DFT results

| crystal | symmetry | functional | remark | formation energy [eV/atom] | measured |
|---|---|---|---|---|---|
| trigonal AlCu2Ni3 | P-3m1 | DFT-r2SCAN | - | -0.23 | - |
| orthorhombic Cu3HfZr | Cmcm | PET-MAD-S 1.6 (machine-learned potential) | - | -0.14 | - |
| Ti5V3C2N2 | Cm | DFT-r2SCAN | - | -1.01 | - |
| orthorhombic S3Sc2 | Fddd | MS0 | doubtful: it includes the strain energy of another functional's geometry | -2.13 | formation enthalpy -1171.5 kJ/mol, or -2.4284 eV/atom (298 K) |
| LiMgLa2Au4Zn4 | C2/m | r2SCAN+SOC | doubtful: it includes the strain energy of another functional's geometry | -0.62 | - |
| La2Sc4Ge3O2 | I4/mmm | optPBE-vdW | doubtful: it includes the strain energy of another functional's geometry | -1.75 | - |
| orthorhombic Ag2Ba3CuIn3Mg6 | Fmm2 | DFT (LDA) | doubtful: it includes the strain energy of another functional's geometry | -0.24 | - |
| cubic F6SrTi | Fm-3m | DFT-HSE06 | - | -3.84 | - |
| orthorhombic AuB2Zr2 | Cmmm | optB88-vdW | doubtful: it includes the strain energy of another functional's geometry | -0.79 | - |
| tetragonal CdHg2Se4Sn | I-42m | PET-MAD-S 1.6 (machine-learned potential) | - | -0.32 | - |
| orthorhombic Cu2Fe3Ni3 | Cmmm | DFT-r2SCAN | - | 0.02 | - |
| hexagonal Fe3Hf2Sn | P63/mmc | DFT-HSE06 | doubtful: it includes the strain energy of another functional's geometry | -0.11 | - |